bilayer of WSiGeN4 (N-Ge-N-W-N-Si-N from the bottom) on MoSi2N4 with its upper layer shifted 7/12 of the cell's long diagonal from AbBcBbA AbBcBbA stacking, sites lettered from the bottom, anions in capitals, strained to a common lattice, AbBcBbA BcCaCcB is at 1/3 by r2SCAN+rVV10 (remark: not checked against measurements) → energy vs. the AbBcBbA BcCaCcB stacking 11.03 meV per unit cell, distance from the top atomic plane of the lower layer to the bottom atomic plane of the upper layer 2.971 Å, electrostatic potential of the top vacuum region relative to the bottom one 493.2 mV
an extra Ge atom in amorphous Ta2O5, charge +4, mean over cells by r²SCAN (remark: a learned potential made the glass) → Bader atomic charge of Ge at the migration starting point 2.53 e, total magnetisation at the starting point of the migration path 0.0 μ_B, d$_{NN}$(Ge) in the initial state of migration 1.76 Å, E$_{strain}$ of the glass (initial state of migration) 8.40 eV
hexagonal lanthanum sesquioxide, germanium substitutional on lanthanum complexed with an yttrium substitutional on lanthanum, charge -3, atom: O with 4 La at 2.37 to 3.26 Å and 1 Y at 2.38 Å, 2.4 Å from the defect by r²SCAN → ground-state q$_{Bader}$(O) -1.43 e, Δq$_{Bader}$(O) relative to the pristine bulk 0.01 e
clean RuAl(110) surface, ordered monolayer of the carboxylic acid C19H38O2 (R-COOH → RCOO* + ½ H2, R = octadecyl), 3.99 molecules per nm², 1 per cell by optB88-vdW on rev-vdW-DF2 geometries (remark: not checked against measurements; r2SCAN+rVV10's magnetism here may be an artefact) → reaction energy per molecule relative to the uncoated surface and gas-phase molecules (negative = favorable) -3.55 eV
a 3-atom Co cluster on bare Ge(100), with buckled dimers (p(2×2)), lowest form found, including any reaction with the surface by r2SCAN+rVV10 (remark: an atom lies within the surface; it reacts with the surface, and a lower structure may well be missing) → cluster net charge from Bader analysis -0.35 e, m$_{s}$ of the cluster (Hirshfeld, net) 2.1 μ_B
a Si vacancy with added 2 H near the interface of SiO2 on Si(001) (model 2), 2.7 Å into the Si from interface 1 by r²SCAN (remark: one site in one model; shallow levels aren't counted) → most stable charge state over the full Si bandgap 0.00 e
amorphous ternary oxide containing indium and zinc in a mole ratio of 2 to 1, 11 O atoms (those within 4 Å of the defect) at interstitial H (charge -1; as H on metal; nearest metals In at 1.9 Å, In at 2.0 Å, In at 2.2 Å, In at 3.0 Å and Zn at 3.3 Å) by r²SCAN (remark: not checked against measurements; a learned potential made the glass; usually not the lowest form at this charge; includes a lasting rearrangement of the glass; without the cell's charged background, about 0.2 eV higher per unit of positive charge) → mean O 1s ΔBE (initial state, same atoms, defective minus defect-free) 0.00 eV
CH$_{3}$Cl* → CH$_{3}$* + Cl* on D0₂₃-ZrAl$_{3}$(110), Al-terminated by optB88-vdW//rev-vdW-DF2 (remark: not checked against measurements) → ΔE of reaction with adsorbates at infinite separation -2.09 eV
CH$_{2}$CHNCH* → CHCHNCH* + H* on the Al-terminated NiAl(100) surface by harmonic transition-state theory on RPBE//rev-vdW-DF2 → log10 k$_{f}$(200 °C) in s⁻¹ 6.3, log10 k$_{f}$(300 °C) in s⁻¹ 7.6, log10 k$_{f}$(400 °C) in s⁻¹ 8.4, common logarithm of the rate constant of the back reaction in s⁻¹ per site, at 300 °C and unit coverages 3.9
F dopant at the O site of amorphous Ga-Zn-O with cation ratio Ga:Zn = 1:1, at an O site originally bonded to Ga at 1.88 Å, Ga at 1.88 Å, Ga at 1.97 Å by DD-PBE0 (remark: a learned potential made the glass; not checked against measurements; one site in one model) → Fermi level, counted upwards from the conduction band minimum, at which the ion takes two electrons and parts into a neutral O vacancy and a distant ion (charge +1) -0.50 eV
a single Bi adatom on bare β-Mo2N(001) by transition-state theory on rev-vdW-DF2 (remark: the same calculation in r2SCAN+rVV10 missed its lab check on barriers) → hopping rate per path in the easiest direction at 25 °C 7.2e-13 s⁻¹, hopping rate per path in the easiest direction at 100 °C 6.4e-08 s⁻¹, hopping rate per path in the easiest direction at 250 °C 0.028 s⁻¹, hopping rate per path in the easiest direction at 400 °C 37 s⁻¹
planar-constrained hexagonal h-AlN with 8.33% of the cations replaced by B and 8.33% by Y, stress-free, one quasi-random Al40B4Y4N48 cell by r2SCAN+rVV10 → ECN of Al 4.3, average bond length of Al 1.936 Å, ECN of B 2.9, average bond length of B 1.560 Å, ECN of Y 4.5, average bond length of Y 2.185 Å
uncovered (110) face of molybdenum, band of the antisymmetric deformation of CH3 bonded to Mo and Si (mixed with the umbrella of CH3 bonded to Mo and Si; the lower in wavenumber of 2 such; one mode per cell) at the reacting site before the step Cl* + SiMe3* → SiMe3Cl (earlier: SiMe3Cl dissociates at its bond to Cl), 1.1 nm² cell by rev-vdW-DF2 (remark: not checked against measurements) → I$_{IR}$ per cell (E ⊥ surface) 0.0 km/mol
amorphous ternary oxide containing indium and zinc in a mole ratio of 1 to 5, Zn atom (bonded to 4 O; 2.85 Å from the defect) at interstitial H (charge -1; as H on metal; nearest metals Zn at 1.7 Å, In at 1.9 Å, In at 2.8 Å, Zn at 2.8 Å and Zn at 2.9 Å) by r²SCAN (remark: such values missed their lab check; a learned potential made the glass; usually not the lowest form at this charge) → ⁶⁷Zn C_Q -19.8 MHz, η$_{Q}$ 0.85
clean InAs(110), reaction H2S → SH* + H* (dissociative adsorption), 1.57 nm² cell by r2SCAN+rVV10 (remark: this method missed its lab check on barriers) → activation energy from the adsorbed state 0.88 eV, transition-state energy relative to the separated reactants 0.09 eV, E$_{b}$,rev from an intermediate state 0.18 eV
amorphous Ga-Zn oxide (Ga:Zn = 1:2), O atom (bonded to 2 Ga and 1 Zn; 2.52 Å from the defect) at an O vacancy (charge +2; the missing O was bonded to 1 Ga and 2 Zn; nearest metals Zn at 2.1 Å, Zn at 2.1 Å, Ga at 2.5 Å, Zn at 2.9 Å and Zn at 3.3 Å) by HSE06 on r2SCAN geometries (remark: such values missed their lab check; a learned potential made the glass; includes a lasting rearrangement of the glass) → NQCC C_Q for ¹⁷O 6.04 MHz